Calculated properties

| Compound | Symmetry | Functional | Result |
|---|---|---|---|
| Ba2FeWO6 | #166 | r2SCAN+U shifted to the HSE06 gap | refractive index at 589 nm (across c) 2.31; refractive index at 589 nm (along c) 2.52 |
| C16H13F6N5O | #1 | r2SCAN+rVV10 shifted to the HSE06 gap | refractive index at 589 nm (at 26° from a) 1.60; refractive index at 589 nm (at 22° from b) 1.68; refractive index at 589 nm (at 38° from c) 1.78 |
| CsCdAs | P4/nmm | r2SCAN+rVV10 shifted to the HSE06 gap | refractive index at 589 nm (across c) 3.44; refractive index at 589 nm (along c) 3.29 |
| CaYGa3O7 | Cmm2 | r2SCAN shifted to the HSE06 gap | refractive index at 589 nm (along a) 1.83; refractive index at 589 nm (along b) 1.80; refractive index at 589 nm (along c) 1.85 |
| C2H12N6O6S2Zn | #43 | r2SCAN+rVV10 shifted to the HSE06 gap | refractive index at 589 nm (along a) 1.59; refractive index at 589 nm (along b) 1.62; refractive index at 589 nm (along c) 1.63 |
| Rb2KIF6 | #2 | r2SCAN shifted to the HSE06 gap | refractive index at 589 nm (at 22° from c) 1.44; refractive index at 589 nm (nearly perpendicular to the ac plane) 1.60; refractive index at 589 nm (at 35° from a) 1.60 |
| CaCuP2O7 | P-1 | r2SCAN shifted to the HSE06 gap | refractive index at 589 nm (at 27° from c) 1.63; refractive index at 589 nm (at 32° from a) 1.72; refractive index at 589 nm (at 7° from b) 1.77 |
| strontium peroxide (SrO2) | #15 | r2SCAN shifted to the HSE06 gap | refractive index at 589 nm (nearly perpendicular to the bc plane) 1.66; refractive index at 589 nm (along b) 1.70; refractive index at 589 nm (at 5° from c) 1.84 |
| Ag2Cr2TiSe6 | #162 | r2SCAN shifted to the HSE06 gap | refractive index at 589 nm (across c) 3.97; refractive index at 589 nm (along c) 3.90 |
| Cs3Tb2DyTe6 | C2/m | r2SCAN+rVV10 shifted to the HSE06 gap | refractive index at 589 nm (perpendicular to the ab plane) 2.62; refractive index at 589 nm (along a) 2.83; refractive index at 589 nm (along b) 2.83 |
| C2H6ClNO4S2 | #14 | r2SCAN+rVV10 shifted to the HSE06 gap | refractive index at 589 nm (at 6° from c) 1.60; refractive index at 589 nm (along b) 1.66; refractive index at 589 nm (nearly perpendicular to the bc plane) 1.75 |
| Ba2MgBr6 | #14 | r2SCAN+rVV10 shifted to the HSE06 gap | refractive index at 589 nm (at 24° from a) 1.89; refractive index at 589 nm (at 57° from c) 1.90; refractive index at 589 nm (along b) 1.90 |
| CsBiCdTe3 | Cmcm | r2SCAN shifted to the HSE06 gap+SOC | refractive index at 589 nm (along a) 4.21; refractive index at 589 nm (along b) 3.67; refractive index at 589 nm (along c) 3.05 |
| AgGa2O2(AsO4) | #15 | r2SCAN shifted to the HSE06 gap | refractive index at 589 nm (along a) 1.80; refractive index at 589 nm (along b) 1.81; refractive index at 589 nm (perpendicular to the ab plane) 1.84 |
| ScPaBr6 | C2/m | r2SCAN+rVV10 shifted to the HSE06 gap | refractive index at 589 nm (at 54° from a) 0.63; refractive index at 589 nm (at 35° from c) 1.98; refractive index at 589 nm (along b) 1.99 |
| YbTiSbO6 | #149 | r2SCAN shifted to the HSE06 gap | refractive index at 589 nm (across c) 1.96; refractive index at 589 nm (along c) 1.88 |
| Ca4Ti4O11 | #6 | r2SCAN+U shifted to the HSE06 gap | refractive index at 589 nm (along b) 1.88; refractive index at 589 nm (along a) 2.06; refractive index at 589 nm (along c) 2.10 |
| C18S2F10 | #2 | r2SCAN+rVV10 shifted to the HSE06 gap | refractive index at 589 nm (at 36° from a) 1.51; refractive index at 589 nm (at 3° from b) 2.18; refractive index at 589 nm (at 28° from c) 2.51 |
| CsUNpO6 | #74 | r2SCAN shifted to the HSE06 gap | refractive index at 589 nm (along a) 2.08; refractive index at 589 nm (along b) 2.02; refractive index at 589 nm (along c) 2.04 |
| TmO(OH) | #11 | r2SCAN shifted to the HSE06 gap | refractive index at 589 nm (perpendicular to the ab plane) 1.81; refractive index at 589 nm (along b) 1.86; refractive index at 589 nm (along a) 1.86 |
| CsLaIn2Br6 | #146 | r2SCAN+rVV10 shifted to the HSE06 gap | refractive index at 589 nm (across c) 2.02; refractive index at 589 nm (along c) 1.99 |
| RbCaBiI6 | #149 | r2SCAN+rVV10 shifted to the HSE06 gap | refractive index at 589 nm (across c) 2.24; refractive index at 589 nm (along c) 2.21 |
| InPuCl4 | #15 | r2SCAN+rVV10 shifted to the HSE06 gap | refractive index at 589 nm (along b) 1.91; refractive index at 589 nm (nearly perpendicular to the ab plane) 1.91; refractive index at 589 nm (at 10° from a) 1.95 |
| MnN2F4 | C2/m | r2SCAN+U+rVV10 shifted to the HSE06 gap | refractive index at 589 nm (at 54° from c) 1.54; refractive index at 589 nm (along b) 1.61; refractive index at 589 nm (at 20° from a) 1.77 |